DFT-r2SCAN predicts that GaAg$_{6}$Mg$_{2}$ in P4$_{2}$/mnm has a reflectivity at 450 nm of 68 %, a reflectivity at 550 nm of 70 %, a reflectivity at 633 nm of 75 % and a reflectivity at 650 nm of 76 %.